With r2SCAN+D3(BJ)-ATM, we obtain for Sb substituting for Te in 1T-SiTe2 (space group P-3m1) (1 in 36) (remark: doubtful: it includes the strain energy of another functional's geometry) a substitution energy of 0.75 eV.

Calculations on tetragonal Ba3Ir4SrTa4 (space group I4mm) with r2SCAN meta-GGA yield a density of states within about 0.4 eV of the Fermi energy of 0.817 states/eV per atom and a SrTaIr–BaTaIr mixing energy (P4/nmm endmembers as reference) of 2.556 meV/atom.

Calculations on an ultrathin sheet of AsGe9S9Se8 (far configuration) with SCAN+rVV10 yield a density of states within about 0.4 eV of the Fermi energy of 0.027 states/eV per atom.

With GGA-PBEsol, we obtain for the (11-20) surface of Pb2CGe (space group R3m) (8.1 Å film) an avg. NN distance rNN of 2.265 angstrom, a distance between the top and bottom atomic planes of the slab of 6.508 angstrom and a shortest interatomic distance of 1.877 angstrom.

Calculations on Co substituting for Fe (site 2 of 2) in UFe8Al4 (space group I4/mmm) (12.5% Co) with BEEF-vdW (remark: doubtful: differences from other cells or methods may come from unequal k-meshes, smearings or other settings) yield a total magnetization of the cell of 10.73 μB.

Calculations on a (001) slab of monoclinic Br4K2Sn (space group C2/m) (film thickness 15.7 Å) with HISS yield an ionization potential of 6.06 eV.

With MEAM (force field), we obtain for rhombohedral CoFe2Mn2 (space group R-3m) an elastic tensor component C44 of 38.34 GPa, a polycrystalline Poisson's ratio ν (Hill average) of 0.366, a polycrystalline longitudinal sound velocity of 5.434 km s⁻¹, a polycrystalline shear wave velocity of 2.499 km s⁻¹ and an elastic-constant Debye temperature TD of 367.1 K.

Calculations on monoclinic AgCl3Mg (space group P21/m) with HISS yield a computed minimum direct band gap of 5.049 eV and a direction-averaged hole mass mh (harmonic mean) of 1.800 m₀.

Calculations on a neutral O interstitial in ScNbCo4 (space group F-43m) (24-atom cell, from the pure elements) with HSE06 hybrid DFT (remark: doubtful: it includes the strain energy of another functional's geometry) yield an E_f of -2.25 eV.

With r2SCAN meta-GGA, we obtain for tetragonal CSi7 (space group I-42m) an E_form of 0.08 eV/atom.

With r2SCAN+D3(BJ), we obtain for a (11-20) slab of hexagonal Ba2CuLiP2 (space group P-6m2) (film thickness 4.3 Å) a γ_surf of 0.73 J/m².

Calculations on monoclinic Ag3Al10Au9Cd2Sr6 (space group P2) (far configuration) with r2SCAN meta-GGA yield a density of states within about 0.4 eV of the Fermi energy of 0.440 states/eV per atom.